{"formula": "PbSe", "sg": "R-3c", "expt.": "PbSe (Fm-3m): cohesive energy = 523 kJ/mol (heats of formation); PbSe (clausthalite, Fm-3m): density = 8.1 g/cm³ (288 K)", "xc": "r²SCAN+rVV10", "density [g/cm³]": 7.79, "energy above competing phases [meV/atom]": 115, "cohesive energy [eV/atom]": 3.46}
{"formula": "CsVF4", "sg": "P4/mbm", "xc": "r²SCAN+U", "formation energy [eV per atom]": -3.22}